Calculated properties

BaMg2Si2O7 [C2/c] | r2SCAN | root-mean-square displacement of silicon atoms along a at 298 K 0.077 Å | b-axis RMS displacement of Si at 298 K 0.071 Å | Si c-axis RMS displacement at 298 K 0.075 Å | root-mean-square displacement of oxygen atoms along a at 298 K 0.108 Å | b-axis RMS displacement of O at 298 K 0.096 Å | O c-axis RMS displacement at 298 K 0.100 Å